Simulation summary

Task: estimate the PBEsol with a finer k-mesh on r²SCAN+rVV10 geometries result for tetragonal (P4mm) BaTiO3(001) sandwiched between SrO-terminated SrRuO3(001) electrodes under short-circuit conditions (TiO2-terminated film of 17 cation planes under -2% biaxial strain, cubic perovskite SrRuO3 electrodes coherently strained to the film, sharp interfaces, monodomain) (remark: the same calculation in HSE06 missed its lab check; sensitive to spin; a band edge is near the Fermi level in r2SCAN+rVV10, so carriers may spill into the film).
Answer: conduction-band offset from the electrode Fermi level (P away from the interface) 1.07 eV, n-type Schottky barrier with polarisation pointing towards the interface -0.02 eV, hole barrier height for polarization directed away from the interface 0.78 eV and hole SBH at the interface on the head side of the polarization vector 1.87 eV

Q: What does B2GP-PLYP-D3(BJ)//ωB97X-D3(BJ) give for the gas-phase dissociative electron attachment e⁻ + Ta(NtBu)(NEtMe)2 → Ta(NEtMe)2 + NtBu⁻ (remark: not checked against measurements)?
A: The thermodynamic threshold energy at 0 K is 5.90 eV.

Task: estimate the LC-ωPBE-D3(BJ)/SMD//B3LYP-D4 with no outer waters and a literature proton hydration energy result for the aqueous-phase deprotonation reaction [TiCl(OH)(H2O)4]²⁺ → [TiOCl(H2O)4]⁺ + H⁺ (remark: the same calculation in ωB97M-V/SMD missed its lab check; the method's mean absolute error on like measurements is 4.1 log units).
Answer: acid ionization constant (pK_a) at 25 °C -10.6

Q: What does HSE06 + Boltzmann transport with a constant mean free path give for TaCr2 (Fd-3m) (r2SCAN structure) (remark: not checked against measurements)?
A: The transverse Lorentz-force magnetoresistance Δρ/ρ (mean over three axes, B × MFP = 100 T nm) is 0.26 %, the transverse Lorentz-force magnetoresistance Δρ/ρ (mean over three axes, B × MFP = 1000 T nm) is 13 %, the orbital Δρ/ρ (B ∥ I, three-axis average, Bℓ = 100 T nm) is 0.11 % and the orbital Δρ/ρ (B ∥ I, three-axis average, Bℓ = 1000 T nm) is 5.7 %.

Task: estimate the r²SCAN ΔSCF on r²SCAN+rVV10 geometries result for a surface Al atom (bonded to 6 Ru and Al, and to O of the adsorbate; 0.1 Å above the adsorbate-free surface's top heavy atom; one of 2 alike) beside intact adsorbed Si(OEt)4 on clean RuAl(110) (coverage 1.00 × 10¹⁴ cm⁻²) (remark: its lab check passed, but had no case like this; at best metastable, as a reacted form is lower).
Answer: EB(Al 2p3/2) − EB(substrate Al 2p3/2) 0.59 eV, Al 2p3/2 BE shift from the substrate line (initial-state part only) 0.62 eV and Al 2p3/2 core-level shift from the substrate line (final-state part only) -0.03 eV

Task: estimate the r²SCAN+rVV10 result for the etch step (*Ge)(*GeH)GeF2 + F2(g) → (*Ge)GeF3 + *GeHF (F2 breaking the Ge-Ge chain bond; once the site has reacted with 1 HF) on H-terminated Ge(110) (one H per surface Ge atom) (1.36 nm² slab model) (remark: not checked against measurements).
Answer: ΔE_rxn from isolated reactants to product -5.92 eV and reaction energy from separated reactants to product at the most favorable site found -6.23 eV

Task: estimate the harmonic transition-state theory on rev-vdW-DF2 result for the surface reaction SiF3_ads → SiF2_ads + F_ads on CoSi(100), Co/Si termination (remark: this method missed its lab check on barriers).
Answer: lg(k_fwd/s⁻¹) at 200 °C 5.7, lg(k_fwd/s⁻¹) at 300 °C 6.9, lg(k_fwd/s⁻¹) at 400 °C 7.7 and common logarithm of the rate constant of the back reaction in s⁻¹ per site, at 300 °C and unit coverages 10.8

Q: What does DD-PBE0 on HSE06 geometries give for a nearest-neighbor Sn_Si–N_i pair in diamond cubic silicon (Fd-3m) (charge 0, spin 1/2, about Cs symmetry, nucleus: Si with 1 N at 1.73 Å and 3 Si at 2.29 to 2.65 Å, with the most spin) (remark: sensitive to the k-mesh; the isotropic part lacks core polarization)?
A: The isotropic HFCC of ²⁹Si is -151 MHz and the A_dip(²⁹Si) (A∥ = A_iso + 2A_dip) is -37.4 MHz.

Task: estimate the HSE06 on r²SCAN geometries result for an O atom (bonded to 2 In and 2 Zn; 3.08 Å from the defect) at interstitial H (charge -1; as H on metal; nearest metals In at 1.8 Å, In at 2.9 Å, Zn at 3.3 Å, In at 3.4 Å and Zn at 3.5 Å) in amorphous InGaZnO4 of low density (5.24 g/cm³) (remark: such values missed their lab check; a learned potential made the glass; usually not the lowest form at this charge).
Answer: C_Q(¹⁷O) 2.01 MHz

Task: estimate the r2SCAN meta-GGA result for C_O+H near the a-SiO2/a-InGaZnO4 interface (model 2) (1.7 Å into the a-SiO2 from interface 1) (remark: one site in one model; a metastable level in HSE06; the passivant doesn't stay bonded at the defect; includes a wider rearrangement of the stack; its depth differs with its charge; the same calculation in HSE06 missed its lab check).
Answer: thermodynamic transition level ε(+3/+2) relative to the valence band maximum of amorphous InGaZnO4 0.67 eV

Task: estimate the B3LYP-D4/C-PCM result for the third transition state in the aqueous oxidation of the Ga-P bond of Ga(OH)2(H2O)-PH2 (a cluster model of GaP) by Cl2 (3 further explicit waters, etchant at 1 mol/L, multistep oxidation; at this point: Ga-Cl forms and P-Cl breaks) (remark: the vibrations don't confirm a saddle).
Answer: Ga-P bond distance (bond to the leaving group) 2.404 angstrom, unsigned wavenumber of the imaginary mode 29 cm-1, incipient Ga–Cl bond length 2.972 angstrom and angle between the forming bond and the leaving-group bond 57 deg

Task: estimate the DFT (PBEsol) result for polar orthorhombic (Pca21) HfO2 with Ce on 25% of the cation sites (stress-free, one quasi-random Hf24Ce8O64 cell) (remark: not checked against measurements).
Answer: computed energy band gap (counting any defect levels) 1.94 eV

Task: estimate the scalar-relativistic MP2 result for an isolated pair of neutral N and Tl atoms (lowest electronic state found, relative to the separate atoms) (remark: not checked against measurements; lacks spin-orbit coupling, which matters here).
Answer: E_int at R = 1.4 Å 7.277 eV, E_int at R = 1.5 Å 3.624 eV, E_int at R = 1.6 Å 1.615 eV, E_int at R = 1.8 Å -0.042 eV and E_int at R = 2 Å -0.943 eV

Q: What does RPBE//rev-vdW-DF2 give for acac loss from adsorbed MoO(acac), giving MoO* + acac*, on Mo(110) (acac: acetylacetonate) (remark: the barrier may be far too high, as the path may not begin at the reactant's lowest pose)?
A: The forward barrier Ea,fwd, referenced to the adsorbed reactant is 1.09 eV.

Task: estimate the r2SCAN meta-GGA result for a nearest-neighbor C_Si–Hf_Si pair in beta-silicon nitride (charge 0, C1 but nearly Cs symmetry, atom: the defect's C, with 3 N as neighbours).
Answer: Einstein frequency along the stiffest axis (all other atoms fixed) 1115 cm-1, Einstein wavenumber along the intermediate principal axis (all other atoms fixed) 997 cm-1 and Einstein-oscillator wavenumber ν̃_E for one atom vibrating along its axis of smallest force constant in an otherwise rigid lattice 626 cm-1

Task: estimate the ωB97M(2)//PBE0-D3(BJ) result for the gas-phase reaction Bi(OiPr)3 + NH3 → Bi(NH2)(OiPr)2 + iPrOH (remark: not checked against measurements).
Answer: ΔH_298K for the reaction 41.5 kJ/mol